Crystal  Symmetry  Case  Theory  Remark  Principal ²⁷Al hyperfine coupling of smallest magnitude [MHz]  Intermediate-magnitude principal component of A(²⁷Al) [MHz]  ²⁷Al principal hyperfine constant Aii (largest in magnitude) [MHz]
theta-Al2O3  C2/m  interstitial H atom paired with a vacancy on the Al sublattice (H_i–V_Al), charge -1, spin 1/2, on the Al site with 4 O at a mean 1.77 Å, about Cs symmetry, nucleus: Al with 6 O at 1.87 to 1.97 Å, part of the defect, 3.56 Å from the atom with the most spin  HSE06 hybrid DFT  the isotropic part lacks core polarization  0.33  -0.95  -0.97
w-AlN  -  Al-site Cr (CrAl), charge +2, spin 1/2, about Cs symmetry, nucleus: Al with 4 N at 1.87 to 1.97 Å, 3.12 Å from the atom with the most spin, mean of 2 alike  HSE06 hybrid DFT  the isotropic part lacks core polarization  8.55  9.12  13.2
HfO2  Pca21  Hf-site Ti paired with Hf-site Al (TiHf–AlHf), charge 0, spin 1/2, about C1 symmetry, nucleus: Al with 6 O at 1.88 to 2.03 Å, part of the defect, 1.88 Å from the atom with the most spin  HSE06 hybrid DFT  a lower, rearranged state exists; the electron may be partly the host's own; the isotropic part lacks core polarization  -28.7  -32.2  -32.4
wurtzite GaN  P63mc  Al on Ga's site next to Li on Ga's site, charge -1, spin 1/2, about C1 symmetry, nucleus: Al with 4 N at 1.83 to 1.92 Å, part of the defect, 3.87 Å from the atom with the most spin  HSE06 hybrid DFT  the isotropic part lacks core polarization  -0.48  -1.38  -1.42
cubic Y2O3  Ia-3  Al on Y's site next to Al on Y's site, charge +1, spin 1/2, on the Y site with 6 O at a mean 2.28 Å and the Y site with 6 O at a mean 2.28 Å, about C1 symmetry, nucleus: Al with 4 O at 1.82 to 1.88 Å, part of the defect, 3.02 Å from the atom with the most spin  HSE06 hybrid DFT  a lower, rearranged state exists; the isotropic part lacks core polarization  -3.85  -4.82  -5.13